Calculated properties

With DFT-r2SCAN, we obtain for cubic Na2ZrOsO6 (space group Fm-3m, No. 225) a net spin moment of 0.00 μ_B/atom.